DFT results

Within M06-HF, CdSiN2 (I-42d) (P = 6 GPa) is found to have a calculated min. direct gap of 10.52 eV.